{"formula": "β-Nb2N", "sg": "P-31m", "case": "(0001)-plane biaxial strain: -2.4%", "xc": "r2SCAN+D3(BJ)-ATM", "density of states within about 0.2 eV of the Fermi level [states/eV per atom]": 0.351}
{"formula": "PtReSe4", "sg": "P2/m", "xc": "vdW-DF2", "remark": "doubtful: it relaxed to a cell whose proportions differ from the given one's by over 8%", "density of states within about 0.2 eV of the Fermi level [states/eV per atom]": 0.891}